Calculated properties

Q: What does HSE06 with r2SCAN's spin-orbit shift give for boron nitride/palladium diselenide bilayer?
A: The calculated band gap Eg of PdSe2 is 2.25 eV and the calculated band gap Eg of BN is 5.65 eV.